BN (F-43m), (110) surface, 3.8 Å film | PET-OMAD-S (machine-learned potential) | E_surf 3.2 J m⁻²
ordered Zr0.25Ti0.75N (P4/mmm), (110) slab, slab thickness = 6.5 Å | PBEsol | work function φ 2.7 eV
SnHfO3 (R-3), 2D slab, 2 monolayers | r2SCAN+rVV10 | ionization potential (IP) 5.3 eV
PbSi2Ge3 (I-4m2), (100) slab, slab thickness = 4.1 Å | PBE | work function φ 4.3 eV
B2AsSb (P3m1), (11-20) slab, slab thickness = 3.6 Å | PBE | E_surf 0.8 J m⁻²
ordered Zr0.5Ti0.5O2 (Pc), (010) slab, slab thickness = 10.0 Å | PBE | average nearest-neighbor distance 1.896 Å | film thickness measured between the outermost atomic centers 9.428 Å | shortest interatomic distance 1.777 Å
NbZrO4 (P-4m2), Sc_Nb center, -2.4% (001) epitaxial strain, dopant fraction 1/4 | PBE (remark: doubtful: it includes the strain energy of another functional's geometry) | substitutional energy -4.6 eV
WMo2 (Fmmm), (001) surface, 6.6 Å film | PBE | work function φ 4.7 eV
TaAl, slab cut parallel to the (110) plane, ~12 Å slab cut parallel to {100} of the cubic parent structure, with In occupying the outermost Al sites | PBE | average DOS within approximately ±0.2 eV of the Fermi level 0.522 states/eV per atom
AuAg3Cu8Sn4 (Cm), Li_Ag center (next to 1 Ag, 7 Cu and 4 Sn), substituted fraction x = 1/6 | PET-OMat-S (machine-learned potential) | substitutional energy -0.8 eV
Mo2SBr2 (Cmcm), Te substituting for Br (2-fold site), 1 in 12 | r2SCAN+D3(BJ) | a 17.50 Å | unit-cell parameter b 6.620 Å | c-axis length 12.00 Å | avg. dopant–NN distance (2 neighbors) 2.772 Å | relative change in mean atomic volume 0.719 %
Ge3Si3N8 (P-6), neutral Ge vacancy, 28-atom cell, from the pure elements | WC (remark: doubtful: it includes the strain energy of another functional's geometry) | defect formation energy 8.9 eV
Ga2PAs (P3m1), (11-20) surface, 5.9 Å film | HSE06@PBE | conduction band minimum below the vacuum level 4.3 eV
BiSbS3 (R3m) | HSE06 | calculated smallest direct gap 0.818 eV
LaB6 (Pm-3m), Zr substituting for La, 1 in 8 | PBEsol | average DOS within approximately ±0.4 eV of the Fermi level 0.136 states/eV per atom
lutetium nickel borocarbide (I4/mmm), (100) slab, slab thickness = 6.9 Å | PBEsol | average DOS within approximately ±0.2 eV of the Fermi level 0.506 states/eV per atom
YAlN2 (P3m1), (11-20) slab, slab thickness = 8.6 Å | PBEsol | E_surf 0.9 J m⁻²
D022 zirconium trialuminide, neutral Al_Zr center, 36-atom supercell, Al-rich conditions | MACE-MPA-0 (machine-learned potential) | defect formation energy 0.8 eV
TiTaC, slab cut parallel to the (11-20) plane, thickness of about 9 Å, with substitution of the outermost Ta by Nb | PBEsol | calculated energy band gap 0.0 eV
Ge5C3 (P-43m) | PBE | mass density 5.574 g/cc | average nearest-neighbor distance 2.107 Å | a 4.918 Å | avg. distance from Ge to its 4 NNs 2.165 Å
CaPd2Ge2 (I4/mmm), (100) slab, slab thickness = 8.5 Å | PBEsol | E_surf 1.1 J m⁻²
ordered MoS0.75SeTe0.25 (Pm) | LDA | calculated largest gap near E_F 0.499 eV | calculated HOMO-LUMO gap 0.499 eV
Fe2PtPd (P4/mmm) | PBE | a 2.719 Å | c-axis length 7.529 Å | mass density 12.32 g/cc | average nearest-neighbor distance 2.690 Å | shortest interatomic distance 2.689 Å
Be3CdS3Se (R3m), (11-20) slab, slab thickness = 5.4 Å | PBEsol | E_surf 0.4 J m⁻²